{"formula": "Ru/Rh(111) (single adatom, B step, triangular microfacet)", "xc": "r²SCAN+rVV10", "remark": "the adatom is metastable, as it's lower once it enters or rearranges the surface; functionals disagree on its spin; the slab's magnetism may be an artefact", "energy change on moving from the terrace to the foot of the step [eV]": -0.989}
{"formula": "Ru/Co(0001) (single adatom, B step, triangular microfacet)", "xc": "r²SCAN+rVV10", "energy change on moving from the terrace to the foot of the step [eV]": -0.849}
{"formula": "a single Al adatom at an A step (with a square microfacet), with Si in every second site of its edge, of Al(111)", "xc": "RPBE", "remark": "the adatom is metastable, as it's lower once it enters or rearranges the surface; the added element's arrangement is assumed", "energy change on moving from the terrace to the foot of the step [eV]": -0.511}
{"formula": "a single Ru adatom at an A step (with a square microfacet), with Bi in every third site of its edge, of Ru(0001)", "xc": "r²SCAN+rVV10", "remark": "the adatom is metastable, as it's lower once it enters or rearranges the surface; functionals disagree on its spin; the slab's magnetism may be an artefact; the added element's arrangement is assumed", "energy change on moving from the terrace to the foot of the step [eV]": -1.255}
{"formula": "a single Cu adatom at an A step (with a square microfacet), with Bi in every second site of its edge, of Cu(111)", "xc": "r²SCAN+rVV10", "remark": "the adatom is metastable, as it's lower once it enters or rearranges the surface; the added element's arrangement is assumed", "energy change on moving from the terrace to the foot of the step [eV]": -0.496}
{"formula": "isolated Ru adatom on Ag(111) at an A step (square microfacet)", "xc": "r²SCAN+rVV10", "remark": "the adatom is metastable, as it's lower once it enters or rearranges the surface", "energy change on moving from the terrace to the foot of the step [eV]": -0.856}
{"formula": "a single Mo adatom at a close-packed step, with Co in every second site of its edge, of Mo(110)", "xc": "r²SCAN+rVV10", "remark": "the added element's arrangement is assumed", "energy change on moving from the terrace to the foot of the step [eV]": -0.613}
{"formula": "a single Ag adatom at a close-packed step of W(110)", "xc": "RPBE", "energy change on moving from the terrace to the foot of the step [eV]": -0.228}
{"formula": "a single Ir adatom at a B step (with a triangular microfacet), with Cu in every second site of its edge, of Ir(111)", "xc": "r²SCAN+rVV10", "remark": "the adatom is metastable, as it's lower once it enters or rearranges the surface; the added element's arrangement is assumed", "energy change on moving from the terrace to the foot of the step [eV]": -0.941}